Calculated properties

| Formula | Symmetry | Case | Theory | Result | experiment |
|---|---|---|---|---|---|
| AcNiSn2 | Cmcm | - | DFT (r2SCAN) | calculated density 8.71 g/cm^3; cohesive energy per atom 4.34 eV per atom; DOS at the Fermi level 0.452 per eV per atom | - |
| RbScW2O8 | P-3m1 | - | DFT (r2SCAN) | calculated density 4.68 g/cm^3; E_compound − E_competing phases 6 meV/atom; cohesive energy per atom 6.31 eV per atom | - |
| Y2TeI4 | P2_1/m | - | r2SCAN+D4 | calculated density 4.98 g/cm^3; E_compound − E_competing phases 61 meV/atom | - |
| YbNi4In | F-43m | - | DFT (r2SCAN) | calculated density 10.35 g/cm^3; E_compound − E_competing phases -26 meV/atom; cohesive energy per atom 4.14 eV per atom; DOS at the Fermi level 0.82 per eV per atom | - |
| TiWP2 | P-6m2 | - | DFT (PBE) | calculated density 8.19 g/cm^3; cohesive energy per atom 5.99 eV per atom; DOS at the Fermi level 0.17 per eV per atom | - |
| alpha-NaVO3 | - | - | DFT (r2SCAN) | calculated density 2.93 g/cm^3; cohesive energy per atom 5.36 eV per atom | density 2.91 g/cm³ (α, monoclinic, single crystal, directly measured) |
| C3H4O2Se | P1 | - | r2SCAN+D4 | calculated density 2.36 g/cm^3; E_compound − E_competing phases 273 meV/atom | - |
| Cr3COF3 | Imm2 | - | r2SCAN+rVV10 | calculated density 4.70 g/cm^3; E_compound − E_competing phases 183 meV/atom; cohesive energy per atom 4.97 eV per atom | - |
| SbF5 | Cmc2_1 | - | r2SCAN+U | calculated density 3.58 g/cm^3 | - |
| Rb2HfS3 | Cmc2_1 | - | DFT (PBE) | calculated density 3.89 g/cm^3; cohesive energy per atom 4.36 eV per atom | - |
| FeCr4VS8 | P2/m | - | DFT (r2SCAN) | calculated density 4.02 g/cm^3; E_compound − E_competing phases 32 meV/atom; cohesive energy per atom 4.36 eV per atom | - |
| NaCaFeF6 | P312 | - | r2SCAN+U | calculated density 3.28 g/cm^3; E_compound − E_competing phases 52 meV/atom | - |
| Mg3Sn2P4Te | P1 | - | DFT (r2SCAN) | calculated density 3.52 g/cm^3; E_compound − E_competing phases 47 meV/atom; cohesive energy per atom 3.24 eV per atom | - |
| Nowotny–Juza LiMgAs | - | - | DFT (PBE) | calculated density 2.95 g/cm^3; E_compound − E_competing phases -80 meV/atom; cohesive energy per atom 2.78 eV per atom | - |
| Ca2Rh2In | P4/mbm | - | DFT (r2SCAN) | calculated density 6.19 g/cm^3; cohesive energy per atom 4.04 eV per atom; DOS at the Fermi level 0.32 per eV per atom | - |
| NaAu2Ga2 | Pmmn | non-spin-polarized | DFT (r2SCAN) | calculated density 9.26 g/cm^3; cohesive energy per atom 3.05 eV per atom; DOS at the Fermi level 0.27 per eV per atom | - |